| Crystal | Space group | System | Method | Density of states within about 0.4 eV of the Fermi level [states/eV per atom] | Spin polarisation near the Fermi level [%] | Largest spin moment on one atom [μB] |
|---|---|---|---|---|---|---|
| UMo6S8 | R-3 | +3% biaxial strain in the (10-10) plane | SOGGA11 | 0.510 | 68.37 | 2.177 |